Computed values

Within r2SCAN+rVV10//rev-vdW-DF2, atomic H adlayer on Al/Sc-terminated Al3Sc(111) (1.16 nm² cell) (remark: not checked against measurements; the surface itself rearranges; at best metastable in rev-vdW-DF2) is found to have a mean energy of formation per adsorbate from H2(g) at 20.7 per nm² of -0.11 eV.

adsorbed HCOO on the (111) surface of iridium (1.03 nm² cell) was studied in r2SCAN+rVV10//rev-vdW-DF2 (remark: a forced packing, past saturation), where its average formation energy per adsorbate at a coverage of 10.7 nm⁻², relative to gas-phase H2O, CH4 and H2 equals 2.00 eV and its average formation energy per adsorbate at a coverage of 11.6 nm⁻², relative to gas-phase H2O, CH4 and H2 equals 2.34 eV.

an adlayer of Cp on Al-terminated γ-TiAl(110) (1.83 nm² cell) was studied in r2SCAN+rVV10//rev-vdW-DF2 (remark: not checked against measurements; the surface itself rearranges; at best metastable in rev-vdW-DF2; a forced packing, past saturation; the slab's lower magnetic state isn't used), where its integral formation energy per adsorbate at 5.5 nm⁻², CH4(g)/H2(g) references equals 7.01 eV.

a layer of Cl adatoms on the Si-terminated HfSi(210) surface (b < c < a setting) (1.07 nm² cell) was studied in optB88-vdW//rev-vdW-DF2 (remark: not checked against measurements; at best metastable in rev-vdW-DF2; may be far too high, as forms that rebuild the surface were set aside), where its mean energy of formation per adsorbate from Cl2(g) at 13.1 per nm² equals -1.44 eV.

the NH* adlayer on C49-TiSi2(021) (Si termination, a < c < b) (1.36 nm² cell) was studied in optB88-vdW//rev-vdW-DF2 (remark: not checked against measurements; the surface itself rearranges; lies above a mixture of thinner and denser layers in rev-vdW-DF2), where its integral formation energy per adsorbate at 9.6 nm⁻², NH3(g)/H2(g) references equals -0.62 eV and its integral formation energy per adsorbate at 11.1 nm⁻², NH3(g)/H2(g) references equals -0.57 eV.

Within r2SCAN+rVV10//rev-vdW-DF2, adsorbed layer of O atoms on Co(0001) (0.85 nm² cell) (remark: not checked against measurements) is found to have a mean energy of formation per adsorbate from O2(g) at 1.2 per nm² of -2.83 eV and a mean energy of formation per adsorbate from O2(g) at 18.8 per nm² of -1.83 eV.

Within r2SCAN+rVV10//rev-vdW-DF2, adsorbed CN on the (10-15) surface of ruthenium (1.35 nm² cell) is found to have an average formation energy per adsorbate at a coverage of 0.7 nm⁻², relative to gas-phase CH4, NH3 and H2 of 0.92 eV, an average formation energy per adsorbate at a coverage of 3.0 nm⁻², relative to gas-phase CH4, NH3 and H2 of 1.13 eV, an average formation energy per adsorbate at a coverage of 5.9 nm⁻², relative to gas-phase CH4, NH3 and H2 of 1.50 eV, an average formation energy per adsorbate at a coverage of 7.4 nm⁻², relative to gas-phase CH4, NH3 and H2 of 1.69 eV and an average formation energy per adsorbate at a coverage of 8.9 nm⁻², relative to gas-phase CH4, NH3 and H2 of 1.92 eV.

Within RPBE//rev-vdW-DF2, an overlayer of CN on Si-terminated MnP-type RhSi(011) (axes b < a < c) (1.58 nm² cell) (remark: not checked against measurements) is found to have an average formation energy per adsorbate at a coverage of 0.6 nm⁻², relative to gas-phase CH4, NH3 and H2 of 2.70 eV, an average formation energy per adsorbate at a coverage of 2.5 nm⁻², relative to gas-phase CH4, NH3 and H2 of 2.87 eV, an average formation energy per adsorbate at a coverage of 5.1 nm⁻², relative to gas-phase CH4, NH3 and H2 of 3.12 eV and an average formation energy per adsorbate at a coverage of 10.1 nm⁻², relative to gas-phase CH4, NH3 and H2 of 3.32 eV.